Computed values

At the r²SCAN+rVV10 level, the (10-10) rhombohedral K2Si surface (space group R-3m) shows a γ_surf of 0.28 J/m2.